Simulation summary

- Be4CuAl (Cm), neutral Cu-on-Be antisite (12-fold site), under -4.5% of biaxial strain in the (110) plane, 36-atom cell: GGA-PBE average outward movement of the atoms coordinating the defect site 0.045 angstrom, displacement d_max of the most displaced host atom 0.086 angstrom
- ordered Cd0.75Zn0.25Se0.5S0.5 (No. 25): GGA-PBE theoretical bandgap energy 0.78 eV